Calculated properties

Calculations on monoclinic Sn7Si2C3 (space group Cm) with MACE-MPA-0 (machine-learned potential) yield a θD from the mean sound velocity of 255.8 K.